Ag₃InS₆Sb₂ (space group #146), (112̄3)-oriented surface
functional: r²SCAN+rVV10
surface energy: 0.40 J/m2

La₃Sb₅Zr (space group #193)
functional: r²SCAN+rVV10
volume: 28.5 Å³/atom